Crystal & Space group & System & Method & Remark & Net magnetic moment [μB/atom] \\
\hline
CoCr2Se4 & C2/m & (001)-plane biaxial strain: +1.5% & DFT-LDA & doubtful & 0.60 \\